Computed values

At the r2SCAN level, copper substituting for zinc (Cu_{Zn}) in wurtzite zinc monoxide (charge state +1, 2 unpaired electrons) (remark: sensitive to a small gap between the defect's levels) shows a longitudinal force constant ΦL(Cu–O) for the 3 O atoms nearest to Cu of 6.1 eV/Å² and a Cu–O stretching force constant for the 4th nearest O atom of 5.0 eV/Å².